Calculated properties

HSE06 on r2SCAN geometries predicts that a Ga atom (bonded to 4 O at 1.81 to 1.87 Å) in amorphous 1:3:2 indium-gallium-zinc oxide (quenched structure 2, no defects) (remark: such values missed their lab check; a learned potential made the glass) has a ⁷¹Ga quadrupolar coupling constant C_Q of 14.9 MHz.